Calculated properties

Within LDA, a 5-layer stack of MoS2 in AbA BcB CbC AcA CbC stacking (stacking notation starts at the bottom, capitals mark anions) (remark: not checked against measurements; the LDA lacks long-range dispersion) is found to have a layer-layer binding energy per vdW interface of 12.66 meV/Å².
Within LDA, an AbA-BaB-AbA heterostack of bilayer MoS2 beneath monolayer WS2 (site letters run upward, cations lowercase and anions uppercase, layers constrained to equal in-plane lattice constants) (remark: not checked against measurements; the LDA lacks long-range dispersion) is found to have a layer-layer binding energy per vdW interface of 12.93 meV/Å².
a 3-layer stack of BN in Ab Bc Ca stacking (stacking notation starts at the bottom, capitals mark anions) was studied in r2SCAN+rVV10 (remark: not checked against measurements), where its layer-layer binding energy per vdW interface equals 20.74 meV/Å².
a parallel bilayer of Bi2Se3 on InSe sliding from AbbA BcAbC to AbbA CaBcA stacking (site letters run upward, cations lowercase and anions uppercase, layers constrained to equal in-plane lattice constants) was studied in optB86b-vdW (remark: not checked against measurements; sensitive to the choice of valence shells), where its interlayer binding energy (in AbbA CaBcA stacking) equals 20.30 meV/Å², its sliding barrier (out of AbbA CaBcA stacking) equals 25.04 meV per unit cell, its sliding barrier per area (out of AbbA CaBcA stacking) equals 1.735 meV/Å², its sliding barrier (out of AbbA BcAbC stacking) equals 20.92 meV per unit cell and its peak interlayer shear stress (out of AbbA CaBcA stacking) equals 363 MPa.